Formula; Space group; Theory; Result
UPt3Rb2S6; Fmmm; r²SCAN; "elastic constant C44 12.6 GPa; elastic constant C55 8.5 GPa; elastic constant C66 9.3 GPa"
Sn2In3Ca; Cmmm; r²SCAN; "spectral reflectance R(λ) at 450 nm 82 %; spectral reflectance R(λ) at 550 nm 83 %; spectral reflectance R(λ) at 633 nm 84 %; spectral reflectance R(λ) at 650 nm 84 %"
CrMoSi4; P4/mmm; r²SCAN; "molybdenum electric field gradient (V_zz) -4.50 ×10²¹ V/m²; Mo-site field-gradient asymmetry parameter 0.00; magnitude of C_Q(Mo) 2.39 MHz; Mo NQR frequency ν_NQR (highest line) 0.718 MHz; chromium electric field gradient (V_zz) -5.94 ×10²¹ V/m²; Cr-site field-gradient asymmetry parameter 0.00"
ErDyO2Br2; P4mm; r2SCAN+rVV10; "n-type DOS effective mass 0.60 m0; N_C (300 K) 1.2e+19 cm⁻³; energy difference between the first and second conduction bands 0.37 eV; effective mass (holes) 1.6 m0; effective hole mass for density of states calculations 1.8 m0; effective density of states for holes at T = 300 K 5.8e+19 cm⁻³"
calcium-ferrite-type Ga2CaO4; -; r²SCAN; "Ga 4s PDOS per atom integrated over occupied states 0.5; DOS-weighted average of E − E_VBM over occupied Ga 4s states -5.32 eV; Ga 4p PDOS per atom integrated over occupied states 0.8; DOS-weighted average of E − E_VBM over occupied Ga 4p states -3.15 eV; O 2p PDOS per atom integrated over occupied states 5.0; DOS-weighted average of E − E_VBM over occupied O 2p states -1.97 eV"
Fe2ZnLaO6; Pm; r2SCAN+U; "La 5d PDOS per atom integrated over occupied states 1.2; DOS-weighted average of E − E_VBM over occupied La 5d states -3.25 eV; La 4f PDOS per atom integrated over occupied states 0.2; DOS-weighted average of E − E_VBM over occupied La 4f states -2.22 eV; Zn 3d PDOS per atom integrated over occupied states 9.9; DOS-weighted average of E − E_VBM over occupied Zn 3d states -5.03 eV"
Ga3Zn2Cu4; C2/m; r²SCAN; volume per atom 14.3 A^3/atom
Mn2AgNaBr6; R3; r2SCAN+U+rVV10; "ab-plane effective electron mass 0.30 m0; effective mass of electrons along the crystallographic c axis 0.32 m0"
GaGeV8S16; P-4m2; r²SCAN; "pressure derivative of the band gap 12.6 meV/GPa; calculated ∂E_g/∂(ln V) -0.90 eV; logarithmic volume derivative of the magnetic moment 1.03; incompressibility K 71.7 GPa"
Zr3PoCl7; P1; HSE; calculated energy gap 1.17 eV
SnPdS3; C2/m; r2SCAN+rVV10 shifted to the HSE06 gap; "long-wavelength index of refraction 2.72; high-frequency dielectric constant 7.41; refractive index n (λ = 589 nm) 3.04; long-wavelength birefringence 0.428; Δn(589 nm) 0.534; photon energy hν at the 1 per micron onset of direct absorption 2.43 eV"
WTa2; Cmcm; r²SCAN; "density of states at the Fermi level with spin-orbit coupling 0.83 per eV per atom; E_coh with spin-orbit coupling 7.62 eV atom⁻¹"
AuSr5As2O; Cmc21; r2SCAN+rVV10; total spin magnetization with SOC 0.54 μB per formula unit
Pt2Co2GeSi; P4mm; r²SCAN; "real dielectric function ε_1(633 nm) 7.8; imaginary dielectric function ε_2(633 nm) 19"
HgFe(SCN)4; I-4; r²SCAN; "N 2p PDOS per atom integrated over occupied states 3.8; DOS-weighted average of E − E_VBM over occupied N 2p states -5.40 eV; S 3p PDOS per atom integrated over occupied states 4.3; DOS-weighted average of E − E_VBM over occupied S 3p states -3.90 eV"
MgV2Ru3; P4/mmm; r²SCAN; product of resistivity and electron mean free path along the least favourable axis 120 ×10⁻¹⁶ Ω m²